crystal; system; functional; remark; formation energy [eV]
beta-magnesium dichloride; neutral interstitial Li atom, 27-atom cell, Mg-rich; r²SCAN+rVV10; doubtful: it includes the strain energy of another functional's geometry; 2.02